HSE06+D3(BJ) gives a sheet of Ga2TeSe (C2/m) (2 layers) an ionization energy of 5.62 eV.
rev-vdW-DF2 predicts that a (11-20)-oriented hexagonal Hf2CSb surface (P63/mmc) (8.4 Å slab) has a work function of 4.28 eV.